Computed values

Q: What does r2SCAN+rVV10 give for Ni(PF3)4 adsorbed on α-cristobalite SiO2(101) with 4.9 single silanols per nm² (coverage 0.61 per nm², intact)?
A: The minimum H-bond length, surface O-H···F (H···acceptor distance) is 2.16 angstrom and the largest adsorption-induced change in P-F bond length is 0.017 angstrom.

Task: estimate the ωB97M-V/SMD//B3LYP-D4 result for the third transition state in the aqueous cleavage of the Si-O bond of Si(OH)2-O in the ring Si(OH)2O(SiH2O) (a cluster model of strained SiO2) by water (3 further explicit waters, in pure water, associative path; at this point: Si-O breaks).
Answer: Si(central)–O(leaving) Wiberg index 0.24, charge of the central Si in Knizia's intrinsic atomic orbital scheme 1.89 e and IAO atomic charge on the departing O atom -1.14 e